DFT results

dicalcium stannate [Pbam, No. 55] was studied in rigid-ion Morse (force field) (remark: without LO-TO splitting), where its maximum zone-center phonon frequency (no LO-TO splitting) equals 724 cm⁻¹. Zn3S2Se [Imm2] was studied in GGA-PBEsol (remark: without LO-TO splitting), where its maximum zone-center phonon frequency (no LO-TO splitting) equals 325 cm⁻¹. platinum monogermanide [P2_13, No. 198] was studied in PET-OMAD-S (machine-learned potential) (remark: without LO-TO splitting), where its maximum zone-center phonon frequency (no LO-TO splitting) equals 192 cm⁻¹. TiAgF6 [P-1, No. 2] was studied in MACE-MPA-0 (machine-learned potential) (remark: without LO-TO splitting), where its maximum zone-center phonon frequency (no LO-TO splitting) equals 600 cm⁻¹. LuAlCl6 [C2] was studied in optB88-vdW (remark: without LO-TO splitting), where its maximum zone-center phonon frequency (no LO-TO splitting) equals 352 cm⁻¹. Within HSE03, NbVAu2 [P4/mmm, No. 123] (+0.75% biaxial strain in the (110) plane) (remark: without LO-TO splitting) is found to have a maximum zone-center phonon frequency (no LO-TO splitting) of 199 cm⁻¹. Within GGA-PBEsol, ordered In0.5Al0.5P0.25As0.75 [P-4m2, No. 115] (remark: without LO-TO splitting) is found to have a maximum zone-center phonon frequency (no LO-TO splitting) of 366 cm⁻¹. Within r²SCAN, CaZr2TeO8 [Cmmm, No. 65] (+3% biaxial strain in the (001) plane, other dimensions held) (remark: without LO-TO splitting) is found to have a maximum zone-center phonon frequency (no LO-TO splitting) of 720 cm⁻¹.